Task: estimate the rev-vdW-DF2 result for an ordered monolayer of the carboxylic acid C9H18O2 (R-COOH → RCOO* + ½ H2, R = octyl) on Ru(0001) (clean surface) (3.97 molecules per nm², 1 per cell).
Answer: count of tail torsion angles in the gauche state 0 per cell, mean number of adsorbate–substrate bonds 2 per molecule and average O(molecule)–Ru(surface) bond distance 2.10 Å